Calculated properties

| compound | symmetry | case | theory | D(E) averaged from about 0.4 eV below to about 0.4 eV above E_F [states/eV per atom] |
|---|---|---|---|---|
| La2PdZn | P21/m | Al substituting for Zn, 1 in 8 | HSE06 hybrid DFT | 0.726 |